| Crystal | Symmetry | System | Theory | Remark | Result |
|---|---|---|---|---|---|
| Mn-doped InGaZnO4 (R3m, 11.1% of Ga sites substituted, 1.4×10²¹ cm⁻³) | - | crystal with Ga and Zn in separate layers, periodic array of neutral dopants, at the undoped r2SCAN lattice, no spin-orbit coupling | HSE06 on r2SCAN geometries | not checked against measurements | dopant scattering potential for electrons (rms matrix element times cell volume, between states 0.73 Å⁻¹ apart and 1.51 eV from the band edge) 49 eV Å³ |
| MgZn7Se8 | F-43m | chromium-on-zinc substitution, an ordered alloy, on the 4b site with 4 Se neighbours at a mean 2.47 Å | r²SCAN | - | distance from the Cr atom to its nearest neighbour, Se (charge +2) 2.40 Å; displacement of the Cr atom from the lattice site (charge +2) 0.04 Å; distance from the Cr atom to its nearest neighbour, Se (charge +1) 2.46 Å; displacement of the Cr atom from the lattice site (charge +1) 0.04 Å; distance from the Cr atom to its nearest neighbour, Se (charge 0) 2.51 Å; displacement of the Cr atom from the lattice site (charge 0) 0.01 Å |
| anatase (titanium dioxide) | - | vanadium-on-titanium substitution, net spin 1 μB at charge +2 and 0 μB at charge +1 | DD-r2SCAN | the same atoms are lower as another defect; such values missed their lab check | vertical emission energy if radiative (electron capture at charge +2) 1.63 eV |
| step SiH3N(CH3)2* → N(CH3)2* + SiH3* on the tetragonal polymorph of MoSi2, (110) facet, Mo/Si-terminated | - | - | RPBE//rev-vdW-DF2 | - | activation barrier from the adsorbed reactant 0.78 eV; energy of the transition state relative to the gas-phase reactant 0.24 eV |
| the reaction MoHCp(CO)3* → MoCp(CO)3* + H* on Mo(110) precovered with 1.7 (Cp) per nm² | - | 1.75 nm² cell | r2SCAN+rVV10//rev-vdW-DF2 | the same calculation in rev-vdW-DF2 missed its lab check on clean surfaces' barriers | energy of the transition state relative to the gas-phase reactant -6.20 eV |
| adsorbate-free wurtzite-type ZnO(10-10) | - | surface Zn atom (bonded to 3 O, and to C of the adsorbate; level with the adsorbate-free surface's top heavy atom) beside the adsorbed product of the step AlMe3 → AlMe2* + Me*, coverage 0.75 per nm² | HSE06 ΔSCF on r2SCAN+rVV10 geometries | its lab check passed, but had no case like this; the product may have lower forms | core-level Zn 2p3/2 binding-energy shift (relative to the substrate's own line) 0.86 eV |
| NbCl5···PH3 precursor complex on the gas-phase protolysis pathway to Nb(PH2)Cl4 + HCl | - | singlet | ωB97M-V//ωB97X-D3(BJ) | not checked against measurements | enthalpy at 298 K relative to the separated reactants -54.9 kJ/mol |
| thermal Ru(cymene)(chd)/O2/H2 ALD process for Ru on Ru(10-11) | - | doses: 10 Pa for 2 s then 100 Pa for 10 s then 100 Pa for 10 s, with 5 s purges, chd: 1,3-cyclohexadiene, cymene: p-cymene | a mean-field microkinetic model on r2SCAN+rVV10//rev-vdW-DF2 (worse than guessing on published processes) | this model missed its lab check; the model has no sink for the precursor's carbon, so any that stays limits growth; saturation is unsure, as dense layers rebuild the surface; the window has gaps | lowest temperature of the ALD window (scanned from 50 to 400 °C) 100 °C |